Calculated properties

| compound | symmetry | system | method | remark | radial force constant k_r between Ti and each of its 2 nearest O neighbours [eV/Å²] | Ti–O stretching force constant for the 3rd to 6th nearest O atoms [eV/Å²] |
|---|---|---|---|---|---|---|
| MgO | Fm-3m | Ti on Mg's site, charge +1, 1 unpaired electron | PBEsol | sensitive to a small gap between the defect's levels | 3.7 | 3.7 |